Calculated properties

Calculations on an In atom (bonded to 6 O; 3.39 Å from the defect) at interstitial H (charge +1; as a hydroxyl; nearest metals Ga at 2.3 Å, In at 2.5 Å, Zn at 2.5 Å, In at 2.8 Å and In at 3.4 Å) in InGaZnO4 in the amorphous state with LAK on r²SCAN geometries (remark: such values missed their lab check, which had only other elements; a learned potential made the glass; includes a lasting rearrangement of the glass) yield a quadrupole coupling C_Q of ¹¹⁵In of -234 MHz.
With rev-vdW-DF2, we obtain for SiCHCH2(ads) → CH2CH(ads) + Si(ads) on Al/Cu-terminated η2-CuAl(001) in the b < c < a axis setting a C-Si distance in the transition state (breaking bond) of 2.76 Å, a magnitude of the transition state's imaginary frequency (rigid slab) of 146 cm-1, a net Bader charge on the adsorbate in the transition state of -1.94 e and a zero-point correction to the forward barrier of -0.03 eV.
Calculations on an O atom (of a hydroxyl; neighbours In at 2.18 Å (which has 5 O), In at 2.18 Å (6 O), In at 2.39 Å (6 O); H at 0.976 Å; 0.98 Å from the defect) at interstitial H (charge +1; as a hydroxyl; nearest metals In at 2.5 Å, In at 2.6 Å, In at 2.7 Å, Ga at 2.8 Å and Ga at 2.8 Å) in amorphous oxide of In and Ga in the atomic ratio 1:1 (1 eV broadening, energy scale calibrated to ZnO's measured peak) with r²SCAN with a full core hole (remark: such values missed their lab check; a learned potential made the glass; includes a lasting rearrangement of the glass) yield an onset of the O K-edge absorption (where the cross-section reaches 0.25 Mb) of 533.61 eV, a centroid of the O K-edge absorption (over 528 to 548 eV) of 539.24 eV, a peak energy of the O K-edge absorption (1st of 2 peaks) of 535.8 eV and a peak energy of the O K-edge absorption (2nd of 2 peaks) of 539.5 eV.
Calculations on the reaction Ru(PhEt)* + O* → Ru(cyclo[C(CH2CH2)CHCHCHCHCH])* + OH* on Ru(10-15) (PhEt: ethylbenzene) with harmonic transition-state theory on RPBE//rev-vdW-DF2 (remark: an adsorbate's ring lies on the surface, and has nearly left its metal) yield a log10 of the forward rate constant in s⁻¹ (200 °C, per site at unit coverages) of -7.7, a log10 of the forward rate constant in s⁻¹ (300 °C, per site at unit coverages) of -4.2 and a log10 of the forward rate constant in s⁻¹ (400 °C, per site at unit coverages) of -1.7.